First-principles data

Al2O3 on the As-terminated GaAs(001) surface, As atom (bonded to 2 Ga at 2.52 to 2.57 Å and 1 As at 2.53 Å; 0.0 Å from the defect's centre; 0.7 Å into the GaAs from the interface) at an As dangling bond (backed by two Ga and one As) (charge -1; 0.7 Å into the GaAs from the interface) in a stack
functional: HSE06 ΔSCF
remark: atoms' shifts narrowly missed their lab check; one small model of the interface
ΔEB(As 3d) with respect to the mean EB inside the GaAs without the defect: -0.03 eV

c-BAs, complex formed by silicon replacing arsenic and hydrogen in an interstitial position (Si_As–H_i), charge 0, atom: As with 4 B at 2.04 to 2.07 Å, 2.9 Å from the defect
functional: PBEsol ΔSCF on r2SCAN geometries
remark: such values missed their lab check; one k-point can split like atoms by about 0.3 eV
As 3d XPS chemical shift relative to the defect-free host: 0.12 eV